Computed values

PBE0-D3(BJ)/SMD//B3LYP-D4 predicts that Si-O scission by HO2⁻(aq) (no O-O scission in the anion, SiO2 modeled as the cluster Si(OSiH3)3-OH) (3 additional explicit H₂O, etchant at 1 mol L⁻¹, alternative pathway (associative) rather than the lowest found) (remark: this method missed its lab check) has a Gibbs energy barrier at 25 °C (largest rise from the reactants or any minimum reached first) of 79.4 kJ/mol. ωB97M-V/C-PCM//B3LYP-D4 gives the aqueous cleavage of the Si-H bond of Si(OSiH3)(SiH3)2-H (a cluster model of silicon's native oxide) by acid hydrolysis with H3O⁺ (3 further explicit waters, etchant at 1 mol/L, an alternative to the lowest path found, associative path) (remark: this method missed its lab check; a structure keeps a stray imaginary mode; probably too high, as the hydronium must stay beside the bond) a Gibbs energy barrier at 25 °C (largest rise from the reactants or any minimum reached first) of 144.9 kJ/mol.